Calculated properties

* AgHg2GaTe4 (I-42m): PET-OMAD-S (machine-learned potential) bulk elastic modulus 44 GPa
* HfSnSSe$_{3}$ (Cm): PET-OMat-S+D3(BJ) (machine-learned potential) bulk elastic modulus 33 GPa
* TiIrPt (P6$_{3}$/mmc): r²SCAN+rVV10 density of electronic states g(E) within roughly 0.2 eV on either side of the Fermi level 0.576 states/eV per atom
* ordered Cd$_{0.5}$Mg$_{0.5}$S$_{0.5}$Se$_{0.5}$ (Cm): M11-L theoretical direct band gap 2.234 eV
* La2GdPb9 (P-3m1): SevenNet-l3i5 (machine-learned potential) bulk elastic modulus 46 GPa
* delafossite CuAlO$_{2}$ (R-3m), +1.6% [11-20] uniaxial strain, lateral dimensions fixed: DFT-r2SCAN energy relative to the unstrained structure 2.427 meV/atom, uniaxial tensile stress (negative in compression) 4.818 GPa
* BaYZn2Ge2 (P-3m1): DFT-r2SCAN crystallographic density D$_{x}$ 5.883 g/cm³, avg. NN distance r$_{NN}$ 2.747 Å, a 4.254 Å, average nearest-neighbor distance at the 12-coordinate Y site 3.136 Å
* ordered Ga$_{0.375}$Al$_{0.625}$ (Cmmm): HISS+SOC (remark: doubtful: it relaxed to a cell whose proportions differ from the given one's by over 8%) average volume per atom 16.5 Å³/atom
* θ-MnN (I4/mmm), (001) in-plane biaxial strain of +2.4%, no out-of-plane cell relaxation: DFT-r2SCAN avg. NN distance r$_{NN}$ 2.072 Å, minimum first-shell distance around Mn 2.072 Å, longest Mn bond length in the first coordination shell 2.155 Å
* BaSrPdSi (R3m): DFT-PBEsol heat of formation -0.58 eV per atom
* LaTeO3F (P-1): DFT-HSE06 theoretical direct band gap 5.170 eV
* Mo3S4SeTe (Cm): vdW-DF (remark: doubtful: it includes the strain energy of another functional's geometry) heat of formation -0.77 eV per atom
* Cu$_{2}$TlAlS$_{3}$Se (P1): PET-MAD-S 1.6 (machine-learned potential) heat of formation -0.63 eV per atom
* Pd2PtAl (P4/mmm): PET-OMat-S (machine-learned potential) average volume per atom 14.9 Å³/atom
* GaAl2As2Sb (Imm2): BEEF-vdW shear modulus (VRH average) 35.81 GPa, E$_{VRH}$ 88.87 GPa, ν$_{VRH}$ 0.241, Vickers hardness (empirical model) 5.408 GPa, isotropic aggregate V$_{P}$ 4.981 km s⁻¹
* 1T-HfSe$_{2}$ (P-3m1), pressurized to 2 GPa: r²SCAN+D3(BJ) relative volume change -5.195 %
* Mg2SiO4 (Cmc21), +2.4% biaxial strain in the (001) plane, other dimensions held: HSE06+BSE refractive index at 589 nm including excitonic effects 1.817; vs experiment: unstrained Mg2SiO4 (forsterite): refractive index 1.67 (at 589 nm, single value for birefringent crystal)
* ordered MnS$_{0.25}$Te$_{0.75}$ (R3m): DFT-PBEsol (remark: not the ground state) average volume per atom 27.2 Å³/atom
* RbYIn$_{2}$F$_{6}$ (R3), pressurized to 6 GPa: DFT-r2SCAN theoretical direct band gap 3.302 eV
* In$_{6}$AsSb$_{5}$ (Pmm2), lattice fixed to that of Ga$_{6}$AsSb$_{5}$: r²SCAN50 theoretical energy gap 3.13 eV
* LaGd$_{2}$Pb$_{9}$ (P-3m1): PBEsol+U magnetic moment per atom 1.21 Bohr magnetons per atom
* Cu$_{3}$NCl$_{2}$I (Pm): DFT-HSE06 theoretical energy gap 0.00 eV
* ordered Al$_{2}$As$_{0.5}$Sb$_{0.5}$Bi (P2/m): PET-MAD-S 1.6 (machine-learned potential) lowest optical phonon frequency at Γ (imaginary shown as negative) 29.95 cm^-1
* Hf$_{2}$Zn (I4/mmm): DFT-PBEsol phonon-limited basal-plane resistivity at 300 K 27.56 micro-ohm cm, phonon-induced electrical resistivity in the c direction at 300 K 47.23 micro-ohm cm, e-ph coupling constant 0.477, electron mean free path at 300 K 4.146 nm